Computed values

Calculations on the reaction Ru(tmm)(CO)3 → Ru(tmm)(CO)2* + CO (Ru(tmm)(CO)3 = tricarbonyl(trimethylenemethane)ruthenium) on hydroxylated monoclinic HfO2(-111), with 2.3 terminal OH and 2.3 bridging OH per nm² (1.31 nm² cell, gas at 10 Pa) with transition-state theory on ωB97M-V//r2SCAN+rVV10 (remark: r2SCAN+rVV10 missed its lab check on sticking probabilities) yield a base-10 logarithm of the per-site net rate in s⁻¹ at 150 °C, assuming no competing reactions of -8.4, a base-10 logarithm of the per-site net rate in s⁻¹ at 250 °C, assuming no competing reactions of -7.0, a base-10 logarithm of the per-site net rate in s⁻¹ at 350 °C, assuming no competing reactions of -6.0 and a base-10 logarithm of the per-site net rate in s⁻¹ at 450 °C, assuming no competing reactions of -5.2.

Calculations on the reaction O-[C10H23Si]* + Hf(NMe2)4 → O-Hf(NMe2)3* + [C10H23Si]NMe2 (Hf(NMe2)4 = tetrakis(dimethylamido)hafnium) at a full inhibitor layer of (dimethylamino)dimethyl(octyl)silane (bound by SiMe2(nOct)(NMe2) + H* → SiC10H23* + C2H7N; 2.8 per nm²) on amorphous SiO2 surface with an OH density of 4.1 nm⁻² (1.45 nm² slab cell, gas phase at 10 Pa) with transition-state theory on optB88-vdW//r2SCAN+rVV10 (remark: not checked against measurements; one patch of a glass that a learned potential made; the slab has a lower form; with estimated vibrations) yield a base-10 logarithm of the per-site net rate in s⁻¹ at 150 °C, assuming no competing reactions of -27.1, a base-10 logarithm of the per-site net rate in s⁻¹ at 250 °C, assuming no competing reactions of -22.9 and a base-10 logarithm of the per-site net rate in s⁻¹ at 350 °C, assuming no competing reactions of -20.0.

Calculations on the reaction MoCl5 → MoCl4* + Cl* at a full inhibitor layer of acetylacetone (enol) (bound by Hacac + OH* → C5H7O2* + H2O; 2.5 per nm²) on non-crystalline RuO2 skin on Ru(0001) carrying 3.8 OH groups per nm² (native oxide of ruthenium, modelled) (1.57 nm² slab cell, gas phase at 10 Pa) with transition-state theory on rev-vdW-DF2//r2SCAN+rVV10 (remark: not checked against measurements; its electronic state is in doubt; one patch of a glass that a learned potential made; the product can fall back, so it assumes a further step that takes 1 s; with estimated vibrations) yield a base-10 logarithm of the per-site net rate in s⁻¹ at 250 °C, assuming no competing reactions of 2.8, a base-10 logarithm of the per-site net rate in s⁻¹ at 400 °C, assuming no competing reactions of -0.9 and a base-10 logarithm of the per-site net rate in s⁻¹ at 550 °C, assuming no competing reactions of -3.4.

With transition-state theory on optB88-vdW//r2SCAN+rVV10, we obtain for the reaction Ru(tmm)(CO)3 → Ru(tmm)(CO)2* + CO* (Ru(tmm)(CO)3 = tricarbonyl(trimethylenemethane)ruthenium) at a full inhibitor layer of 1-octanethiol (bound by OctSH → C8H17S* + ½ H2; 5.7 per nm²) on pristine Ru(0001) (1.57 nm² slab cell, gas phase at 10 Pa) (remark: not checked against measurements; a higher saddle may lie on the way; an unconfirmed saddle; the inhibitors move aside, over an unknown barrier; the product can fall back, so it assumes a further step that takes 1 s; with estimated vibrations) a base-10 logarithm of the per-site net rate in s⁻¹ at 150 °C, assuming no competing reactions of -40.0, a base-10 logarithm of the per-site net rate in s⁻¹ at 250 °C, assuming no competing reactions of -35.1 and a base-10 logarithm of the per-site net rate in s⁻¹ at 350 °C, assuming no competing reactions of -31.7.

Calculations on the reaction [C6H17N2Si]* + Mo(MeCp)(CO)2(NO) → [C6H17N2Si]Mo(MeCp)(CO)(NO)* + CO (Mo(MeCp)(CO)2(NO) = dicarbonyl(methylcyclopentadienyl)(nitrosyl)molybdenum) at a full inhibitor layer of bis(dimethylamino)dimethylsilane (bound by SiMe2(NMe2)2 → SiC6H17N2* + ½ H2; 2.0 per nm²) on bare Mo(110) (1.54 nm² cell, gas at 10 Pa) with transition-state theory on r2SCAN+rVV10 (remark: not checked against measurements; an unconfirmed saddle; the separated products may be too high; with estimated vibrations) yield a base-10 logarithm of the per-site net rate in s⁻¹ at 150 °C, assuming no competing reactions of -23.3, a base-10 logarithm of the per-site net rate in s⁻¹ at 250 °C, assuming no competing reactions of -19.7 and a base-10 logarithm of the per-site net rate in s⁻¹ at 350 °C, assuming no competing reactions of -17.2.

With transition-state theory on rev-vdW-DF2//r2SCAN+rVV10, we obtain for the reaction RuO4 → RuO3* + O* at a full inhibitor layer of 1-octanethiol (bound by OctSH → C8H17S* + ½ H2; 6.1 per nm²) on bare Cu(111) (1.48 nm² cell, gas at 10 Pa) (remark: not checked against measurements; from a constrained structure, not a true saddle; the top may be a constrained point on the way into the layer; with estimated vibrations) a base-10 logarithm of the per-site net rate in s⁻¹ at 150 °C, assuming no competing reactions of -21.2, a base-10 logarithm of the per-site net rate in s⁻¹ at 250 °C, assuming no competing reactions of -17.0 and a base-10 logarithm of the per-site net rate in s⁻¹ at 350 °C, assuming no competing reactions of -14.1.

With transition-state theory on r2SCAN+rVV10, we obtain for the reaction Mo(CO)6 → Mo(CO)5* + CO* at a full inhibitor layer of 2,2,6,6-tetramethyl-3,5-heptanedione (enol) (bound by Hthd → C11H19O2* + ½ H2; 1.7 per nm²) on bare TiN(100) (1.78 nm² cell, gas at 10 Pa) (remark: not checked against measurements; an unconfirmed saddle; its electronic state is in doubt; the product can fall back, so it assumes a further step that takes 1 s; with estimated vibrations) a base-10 logarithm of the per-site net rate in s⁻¹ at 150 °C, assuming no competing reactions of -12.2, a base-10 logarithm of the per-site net rate in s⁻¹ at 250 °C, assuming no competing reactions of -12.9 and a base-10 logarithm of the per-site net rate in s⁻¹ at 350 °C, assuming no competing reactions of -13.3.

Calculations on the reaction MoCl5 → MoCl4* + Cl* at a full inhibitor layer of aniline (bound by aniline → C6H6N* + ½ H2; 3.0 per nm²), less one molecule per cell, on bare Rh(111) (0.99 nm² cell, gas at 10 Pa) with transition-state theory on rev-vdW-DF2//r2SCAN+rVV10 (remark: not checked against measurements; its electronic state is in doubt; other bonds change too; r2SCAN+rVV10's magnetism here may be an artefact; the inhibitors move aside, over an unknown barrier; the product can fall back, so it assumes a further step that takes 1 s; with estimated vibrations) yield a base-10 logarithm of the per-site net rate in s⁻¹ at 250 °C, assuming no competing reactions of 3.9, a base-10 logarithm of the per-site net rate in s⁻¹ at 400 °C, assuming no competing reactions of 3.4 and a base-10 logarithm of the per-site net rate in s⁻¹ at 550 °C, assuming no competing reactions of 2.8.

With transition-state theory on optB88-vdW//r2SCAN+rVV10, we obtain for the reaction O-[C3H9Si]* + HfCl4 → O-HfCl3* + [C3H9Si]Cl at a full inhibitor layer of (dimethylamino)trimethylsilane (bound by SiMe3(NMe2) + H* → SiC3H9* + C2H7N; 3.3 per nm²), less one molecule per cell, on Si0.5Ge0.5(100) surface with each dimer's Si bearing OH and its Ge bearing H, on alternate sides of the dimer row (1.22 nm² slab cell, gas phase at 10 Pa) (remark: not checked against measurements; one random arrangement of the alloy; with estimated vibrations) a base-10 logarithm of the per-site net rate in s⁻¹ at 150 °C, assuming no competing reactions of -14.2, a base-10 logarithm of the per-site net rate in s⁻¹ at 250 °C, assuming no competing reactions of -11.5 and a base-10 logarithm of the per-site net rate in s⁻¹ at 350 °C, assuming no competing reactions of -9.8.

Calculations on the reaction Mo(PhEt)2 → Mo(PhEt)* + PhEt (Mo(PhEt)2 = bis(ethylbenzene)molybdenum) on OH-terminated 4H-SiC(0001) (one OH per surface Si atom) (0.98 nm² slab cell, gas phase at 10 Pa) with transition-state theory on r2SCAN+rVV10 (remark: this method missed its lab check on sticking probabilities; a lower path may exist; an electron probably moves on adsorption; crowded by its periodic images; on the hexagonally stacked one of this polytype's two terraces; the path was followed in a higher electronic state; the saddle covers only part of the step; the saddle may be that of another motion) yield a base-10 logarithm of the per-site net rate in s⁻¹ at 150 °C, assuming no competing reactions of -18.9, a base-10 logarithm of the per-site net rate in s⁻¹ at 250 °C, assuming no competing reactions of -15.5, a base-10 logarithm of the per-site net rate in s⁻¹ at 350 °C, assuming no competing reactions of -13.1 and a base-10 logarithm of the per-site net rate in s⁻¹ at 450 °C, assuming no competing reactions of -11.4.

With transition-state theory on rev-vdW-DF2//r2SCAN+rVV10, we obtain for the reaction HfCl4 → HfCl3* + Cl* at a full inhibitor layer of bis(dimethylamino)dimethylsilane (bound by SiMe2(NMe2)2 → SiC4H12N* + C2H6N*; 1.3 per nm²) on distorted cubic TaN(100), bare (1.54 nm² slab cell, gas phase at 10 Pa) (remark: not checked against measurements; its electronic state is in doubt; the ideal slab's distortion is peculiar to this cell; the product can fall back, so it assumes a further step that takes 1 s; with estimated vibrations) a base-10 logarithm of the per-site net rate in s⁻¹ at 150 °C, assuming no competing reactions of -5.5, a base-10 logarithm of the per-site net rate in s⁻¹ at 250 °C, assuming no competing reactions of -6.7 and a base-10 logarithm of the per-site net rate in s⁻¹ at 350 °C, assuming no competing reactions of -7.9.

With transition-state theory on rev-vdW-DF2//r2SCAN+rVV10, we obtain for the reaction [C2H3O2]* + MoCl5 → Cl* + [C2H3O2]MoCl4* at a full inhibitor layer of acetic acid (bound by AcOH + OH* → C2H3O2* + H2O; 4.1 per nm²) on a-MoO3 surface (4.1 OH nm⁻²) representing the native oxide of molybdenum (1.46 nm² slab cell, gas phase at 10 Pa) (remark: not checked against measurements; a structure isn't fully relaxed; from a constrained structure, not a true saddle; one patch of a glass that a learned potential made; the product can fall back, so it assumes a further step that takes 1 s; the reference layer relaxed to a lower form; with estimated vibrations) a base-10 logarithm of the per-site net rate in s⁻¹ at 250 °C, assuming no competing reactions of -5.8, a base-10 logarithm of the per-site net rate in s⁻¹ at 400 °C, assuming no competing reactions of -7.6 and a base-10 logarithm of the per-site net rate in s⁻¹ at 550 °C, assuming no competing reactions of -8.6.